DFT results

Calculations on the gas-phase reaction SnCl4(OMe2) → SnCl4 + Me2O with r²SCAN-D4//PBE0-D3(BJ) (remark: not checked against measurements) yield a bond dissociation enthalpy at 298 K of 35.1 kJ/mol.
With ωB97M-V//PBE0-D3(BJ), we obtain for the gas-phase reaction Ni(CO)3(PEt3) → Ni(CO)3 + PEt3 (remark: this method missed its lab check; unsure, as CCSD(T) disagrees) a bond dissociation enthalpy at 298 K of 136.3 kJ/mol, a Gibbs energy of reaction at 298 K and 1 bar of 82 kJ/mol, a Gibbs energy of reaction at 500 K and 1 bar of 43 kJ/mol and a Gibbs energy of reaction at 700 K and 1 bar of 3 kJ/mol.